DFT results

We ran r2SCAN, from the optical spectrum on La7Pt3 in P63mc and found that its conduction-electron plasma energy is 1.78 eV.